First-principles data

Within hybrid DFT (HSE06), Zn(In) (site 1 of 2) in AlAs3In2 in P63mc, hexagonal (1 in 16) (remark: doubtful: it includes the strain energy of another functional's geometry) is found to have a substitution energy of 0.74 eV.
Ga(Sn) in AgBiS4Sn in Imma, orthorhombic (1 in 4) was studied in r2SCAN+D3(BJ)-ATM, where its substitution energy equals 0.33 eV.
Within vdW-DF-cx, Ir(Sc) in 2H-CuO2Sc in P63/mmc, hexagonal (1 in 8) is found to have a substitution energy of 8.27 eV.
In(Si) in Ba2Ga3Si in Fmmm, orthorhombic (1 in 4) was studied in r2SCAN+SOC (remark: doubtful: it includes the strain energy of another functional's geometry), where its substitution energy equals 0.24 eV.
Pb(As) in AsBa2GePt6 in R-3m, rhombohedral (1 in 4) was studied in rev-vdW-DF2 (remark: doubtful: it includes the strain energy of another functional's geometry), where its substitution energy equals 2.58 eV.
W substituting for Ti in Ti6PdSn in Pm-3 (1 in 24) was studied in DFT-PBEsol, where its substitution energy equals 0.40 eV.
Within hybrid DFT (HSE06), Y(W) in alpha-tungsten diphosphide (1 in 12) is found to have a substitution energy of 0.42 eV.
Within DFT (r2SCAN), Ge(As) in AsSbSe2Y4 in P2/m, monoclinic (1 in 4) is found to have a substitution energy of 1.13 eV.